At the optB88-vdW//r2SCAN+rVV10 level, HfCl4 adsorbed on a full inhibitor layer of butanethiol (bound by BuSH + OH* → C4H9S* + H2O; 3.0 per nm²) on hydroxylated monoclinic ZrO$_{2}$(-111) facet bearing 4.5 bridging OH groups per square nanometer (supercell area of 1.33 nm²) (remark: not checked against measurements) shows an adsorption energy for molecular (undissociated) adsorption, negative if favorable of -2.37 eV.
According to optB88-vdW//r2SCAN+rVV10, H2 adsorbed on β-Si3N4(0001) with 6.0 OH and 6.0 NH per nm², carrying the product of Mo(CO)6 → Mo(CO)5* + CO (supercell area of 1.50 nm²) (remark: not checked against measurements; the slab has a lower form) has an adsorption energy for molecular (undissociated) adsorption, negative if favorable of -0.11 eV.
According to optB88-vdW//r2SCAN+rVV10, AlCl3 adsorbed on a full inhibitor layer of (dimethylamino)trimethylsilane (bound by SiMe3(NMe2) + H* → SiC3H9* + C2H7N; 2.8 per nm²), less one molecule per cell, on amorphous SiO$_{2}$ film surface with an areal OH density of 4.1/nm² (supercell area of 1.45 nm²) (remark: not checked against measurements; one patch of a glass that a learned potential made; the slab has a lower form) has an adsorption energy for molecular (undissociated) adsorption, negative if favorable of -1.48 eV.
At the ωB97M-V//r2SCAN+rVV10 level, butanal adsorbed on amorphous WO3 with 4.1 OH per nm² (a model of tungsten's native oxide) (1.46 nm² cell) (remark: not checked against measurements; one patch of a glass that a learned potential made) shows an adsorption energy for molecular (undissociated) adsorption, negative if favorable of -1.06 eV.
At the RPBE//r2SCAN+rVV10 level, MoCl5 adsorbed on Ru (0001), bare (supercell area of 1.01 nm²) (remark: not checked against measurements) shows an adsorption energy for molecular (undissociated) adsorption, negative if favorable of -3.00 eV.
At the RPBE//r2SCAN+rVV10 level, H2 adsorbed on a full inhibitor layer of chlorotrimethylsilane (bound by SiMe3Cl → SiC3H9* + Cl*; 2.0 per nm²) on Mo (110), bare (supercell area of 1.54 nm²) (remark: r2SCAN+rVV10 missed its lab check on layers' densities and losses) shows an adsorption energy for molecular (undissociated) adsorption, negative if favorable of 0.10 eV.
At the r2SCAN+rVV10 level, tricarbonyl(trimethylenemethane)ruthenium adsorbed on a full inhibitor layer of pyridine (bound by pyridine → C5H4N* + ½ H2; 4.7 per nm²), less one molecule per cell, on W (110), bare (supercell area of 1.48 nm²) (remark: not checked against measurements) shows an adsorption energy for molecular (undissociated) adsorption, negative if favorable of -0.84 eV.
At the optB88-vdW//r2SCAN+rVV10 level, MoOCl4 adsorbed on a full inhibitor layer of aniline (bound by aniline → C6H6N* + ½ H2; 4.5 per nm²), less one molecule per cell, on clean (100)-oriented TiN surface (supercell area of 1.78 nm²) (remark: not checked against measurements) shows an adsorption energy for molecular (undissociated) adsorption, negative if favorable of -3.89 eV.
According to r2SCAN+rVV10, Hf(NO3)4 adsorbed on a full inhibitor layer of acetylacetone (enol) (bound by Hacac → C5H7O2* + ½ H2; 2.7 per nm²) on Cu (111), bare (supercell area of 1.48 nm²) (remark: not checked against measurements; the inhibitors move aside, over an unknown barrier) has an adsorption energy for molecular (undissociated) adsorption, negative if favorable of -1.87 eV.
At the ωB97M-V//r2SCAN+rVV10 level, tetrakis(dimethylamido)hafnium adsorbed on a full inhibitor layer of 3-hexyne (bound by hexyne + H* → C6H11*; 2.5 per nm²) on amorphous HfO$_{2}$ film surface with an areal OH density of 6.7/nm² (supercell area of 1.19 nm²) (remark: not checked against measurements; one patch of a glass that a learned potential made) shows an adsorption energy for molecular (undissociated) adsorption, negative if favorable of -0.86 eV.
At the rev-vdW-DF2//r2SCAN+rVV10 level, (cyclopentadienyl)trimethoxohafnium adsorbed on bare Co(0001) (0.84 nm² cell) (remark: this method missed its lab check on desorption; crowded by its periodic images) shows an adsorption energy for molecular (undissociated) adsorption, negative if favorable of -1.53 eV.
According to optB88-vdW//r2SCAN+rVV10, PCl3 adsorbed on H-terminated Si(100)-(2×1), one H per surface dimer atom (supercell area of 1.18 nm²) (remark: not checked against measurements) has an adsorption energy for molecular (undissociated) adsorption, negative if favorable of -0.43 eV.